Simulation summary

silicon vacancy (V_Si) in the vicinity of the Si(001)-Al₂O₃ interface, at a depth of 8.6 Å in the Si from interface 1, between its upper (001) surface and Al₂O₃, site bound to 4 Si by HSE (remark: one site in one model; this method missed its lab check) -> Fermi-contact term A_iso for Si-29, atom of highest spin density, q = +1 -257.4 MHz
near-interface V_Si in the ZrO₂/SiO₂/Si(001) gate stack, at a depth of 1.7 Å in the Si from interface 1, between its upper (001) surface and SiO₂, site bound to 4 Si by HSE (remark: one site in one model; the defect moves or rebonds away from this site; this method missed its lab check) -> Fermi-contact term A_iso for Si-29, atom of highest spin density, q = +1 -271.4 MHz
a C vacancy with added H near the interface of SiO2 on the polar faces of 4H-SiC, 3.8 Å into the 4H-SiC from interface 1, the Si face, (0001), of 4H-SiC against SiO2 by HSE (remark: one site in one model; this method missed its lab check) -> Fermi-contact term A_iso for Si-29, atom of highest spin density, q = 0 -406.2 MHz